First-principles data

Compound & Symmetry & Case & Method & Dissolution energy of phosphorus [eV] & Enthalpy of dissolution per P atom at saturation [eV] & Misfit volume of P [Å³] \\
\hline
Hf3 N1 & R-3c, rhombohedral & P as a dilute alloying solute & r2SCAN meta-GGA & -1.78 & 1.50 & 14.3 \\